DFT results

Q: What does HSEsol give for V(Nb)× (4-fold site) in Nb₅S₂ in #2 (supercell of 28 atoms)?
A: The density of electronic states g(E) within roughly 0.4 eV on either side of the Fermi level is 0.534 states/eV per atom.

Q: What does PBEsol give for In(Bi) in Ag₄SnBi in #216 (1 of 4 replaced)?
A: The density of electronic states g(E) within roughly 0.4 eV on either side of the Fermi level is 0.310 states/eV per atom.

Task: estimate the r2SCAN-L result for Ag(Mg) (site 1 of 3) in Mg₃Zr₂Ga₃ in #47 (1 of 12 replaced).
Answer: density of electronic states g(E) within roughly 0.4 eV on either side of the Fermi level 0.347 states/eV per atom

Task: estimate the r2SCAN result for Mn(Ir) in Ir₂ZnAl in #123 (1 of 16 replaced).
Answer: density of electronic states g(E) within roughly 0.4 eV on either side of the Fermi level 0.218 states/eV per atom, spin polarization around the Fermi energy 1.32 %, net spin magnetisation per cell 3.845 μ_B and largest atomic spin magnetic moment 3.669 μ_B